DFT results

Formula & Space group & Functional & Remark & Result \\
\hline
MoCs$_{2}$Br$_{5}$ & P4/mmm & SCAN & not the ground state & maximum local spin moment 2.566 μB \\
Co2Sn2Si & P-3m1 & LDA & - & formation energy per atom -0.06 eV atom⁻¹ \\
Lu$_{2}$NO & R-3m & BEEF-vdW & - & mean atomic volume 13.4 Å³ per atom \\
Sc3SiTe2 & Immm & HSE06 & - & mean atomic volume 23.6 Å³ per atom \\
Zn$_{2}$AuNiSr & Cmcm & HSEsol & - & DOS within ~0.4 eV of E$_{F}$ 0.397 states/eV per atom; polycrystalline shear modulus in the Voigt-Reuss-Hill approximation 20.58 GPa; aggregate Young's modulus Y (VRH) 56.70 GPa; maximum phonon frequency at Γ (simulation cell) 219.2 1/cm; isotropic Poisson ratio (VRH) 0.377; aggregate compressional wave velocity V$_{P}$ 3.558 km s⁻¹ \\
SnLa$_{2}$PbO$_{6}$ & R3 & B1WC & - & computed direct band gap 3.949 eV \\
Zn$_{2}$TiSi & P4/mmm & PET-OMat-S (machine-learned potential) & - & formation energy per atom -0.32 eV atom⁻¹ \\
NiMo & P4/nmm & HSE06 & - & DOS within ~0.2 eV of E$_{F}$ 0.783 states/eV per atom; mean magnitude of the group velocity on the Fermi surface 2.630 10⁵ m/s \\